First-principles data

Compound; Symmetry; Method; Mean atomic volume [Å³ per atom]
Ag1 Al1 Ba1 Te4 Zn1; I-4; r2SCAN+rVV10; 31.4